- (001) Ti₃C₂O surface (C2/m), terminated by half a layer of CO₂, with 3 Ti beneath: r2SCAN electron work function 4.84 eV
- Y4Rh3Zn (Pmmm), (011) surface, ending in YZn over YRh: r2SCAN electron work function 3.25 eV
- (001) TbNiGa surface (Pnma), Ga-terminated, with Ni beneath: r2SCAN electron work function 4.04 eV
- (001) Sr₂Zn₄AlSi₃ surface (P4̄m2), terminated by half a layer of Sr, with Si beneath: r2SCAN electron work function 2.57 eV
- Ba2TiIrO6 (Fm-3m), (100) surface, ending in TiIrO4 over Ba2O2: r2SCAN electron work function 5.17 eV
- (101̄0) Ho₃Mn₃Ga₂Si surface (P6̄2m), Ho-terminated, with Ga and Mn beneath: r2SCAN electron work function 3.32 eV
- (100) bilayer calcium ruthenate surface (P2/c), O-terminated, with Ca beneath: r2SCAN electron work function 2.49 eV
- La4PSe3 (Cmmm), (110) surface, ending in 2 Se over 2 La: r²SCAN+rVV10 electron work function 5.59 eV
- (100) MgAg₂Ga surface (Fm3̄m), terminated by 2 Ag, with MgGa beneath: r2SCAN electron work function 4.13 eV
- MnFeGa (I4mm), (101) surface, ending in Mn over Ga: r2SCAN electron work function 3.68 eV
- (101) Mg₃Pd₄Ga surface (I4/mmm), terminated by half a layer of Pd, with Ga beneath: r2SCAN electron work function 4.50 eV
- Ru3Sn7 (Im-3m), (110) surface, ending in Sn over Ru: r2SCAN electron work function 4.15 eV
- Zr6MnSe2 (P-62m), (11-20) surface, ending in Zr over 2 Zr: r2SCAN electron work function 3.47 eV
- (110) antiperovskite Ca₃GeN surface, terminated by half a layer of Ca, with CaGeN beneath: r2SCAN electron work function 2.33 eV
- (001) ThZn₄ surface (I4/mmm), Zn-terminated, with 2 Zn beneath: r2SCAN electron work function 4.17 eV
- (100) AlTi₃N₄ surface (Pm3̄m), AlTiN₂-terminated, with Ti₂N₂ beneath: r2SCAN electron work function 2.72 eV
- Sc9Te2 (Cmc21), (010) surface, ending in 2 Te over Sc (out of 3 Sc) and Sc: r2SCAN electron work function 3.51 eV
- L12 MnPt3 (Pm-3m), (111) surface, ending in MnPt3 over MnPt3: r2SCAN electron work function 5.14 eV
- (0001) Cu₄Ti₇S₁₆ surface (R3m), terminated by half a layer of Cu, with Cu, 4 S, 3 Ti, 4 S and Cu beneath: r2SCAN electron work function 5.01 eV
- (001) ScZr₅N₄ surface (C2/m), Zr-terminated, with N and Zr beneath: r2SCAN electron work function 3.78 eV
- (112̄0) HfNiGa surface (P6̄2m), terminated by half a layer of Ga, with 2 Ga beneath: r2SCAN electron work function 4.26 eV
- (103) Ba₃Bi₂O₇ surface (I4/mmm), terminated by half a layer of O, with Ba beneath: r2SCAN electron work function 3.33 eV
- (101̄0) hexagonal chromium disilicide surface, terminated by half a layer of Cr, with 2 Si beneath: r2SCAN electron work function 4.10 eV [experiment: CrSi2 (P6222): work function 3.78 eV]
- (101) Ca₂Mn₃CuGe₄ surface (P4̄m2), terminated by half a layer of Ca, with MnCu beneath: r2SCAN electron work function 3.02 eV
- (100) GeMoO₄ surface (I4₁md), O-terminated, with GeMoO₂ beneath: r2SCAN electron work function 5.12 eV
- MgZr2Ag (P4mm), (101) surface, ending in half a plane of Zr over Zr and Mg: r2SCAN electron work function 3.50 eV
- (112̄1) GdPdZn surface (P6̄2m), terminated by 2 Pd, with 2 Gd beneath: r2SCAN electron work function 3.32 eV
- WC-type MoN (P-6m2), (10-10) surface, ending in N over Mo: r2SCAN electron work function 5.30 eV [experiment: MoN (phase not stated): work function 5.33 eV (capacitor top electrode material)]
- (101) ErCoGa₅ surface (P4/mmm), terminated by half a layer of Er, with Ga beneath: r2SCAN electron work function 3.67 eV
- FeSiB (C2/m), (11-1) surface, ending in Si over B: r2SCAN electron work function 4.94 eV
- (0001) Fe₃GaGe₂ surface (P6/mmm), terminated by half a layer of Ge, with Fe₃Ga beneath: r2SCAN electron work function 5.09 eV
- (001) BaNiSn₃ surface (I4mm), terminated by half a layer of Ba, with Ni beneath: r2SCAN electron work function 1.54 eV